Computed values

formula; symmetry; functional; energy separation between the two highest valence bands [eV]
Ag2AuNpO6; C2/m; r2SCAN meta-GGA; 0.39
CaAl2O4 (calcium monoaluminate); P21; r2SCAN meta-GGA; 0.00
KNb(PO4)2; C2/c; r2SCAN meta-GGA; 0.00
C10H11NO2S; P-1; r²SCAN+rVV10; 0.07
Ru(CO)6(BF4)2; I4/m; r²SCAN+rVV10; 0.00
SrHf4(AsO4)6; R-3; r2SCAN meta-GGA; 0.00
RbP7; Pbcm; r²SCAN+rVV10; 0.19
TlCuPSe3; P21/c; r2SCAN meta-GGA; 0.00
CsLi2ICl2; P21/m; r²SCAN+rVV10; 0.00
2H-moly disulfide; -; r²SCAN+rVV10; 0.57
MgSc2SnO6; R3; r2SCAN meta-GGA; 0.00
CsK2Na3Cl6; C2/m; r²SCAN+rVV10; 0.02
K2CeCu2S4; C2/m; r2SCAN meta-GGA; 0.25
Na2BeSnF6; P1; r2SCAN meta-GGA; 2.53
Cd3Se2S; Cc; r²SCAN+rVV10; 0.00
Cu2TiS3; C2/m; r2SCAN meta-GGA; 0.01
RbNaPH; P3m1; r²SCAN+rVV10; 0.00
C8H12IN3; P-1; r²SCAN+rVV10; 0.07
TlAlGeS3; P21/m; r2SCAN meta-GGA; 1.11
C9H8N2; Pc; r²SCAN+rVV10; 0.06
scheelite-type barium tungsten oxide; -; r2SCAN meta-GGA; 0.00
C14H13NO; Pc; r²SCAN+rVV10; 0.00
PbGeTe2; R-3m; r²SCAN+rVV10; 1.10
C14H18N12O8Zn; P-1; r²SCAN+rVV10; 0.07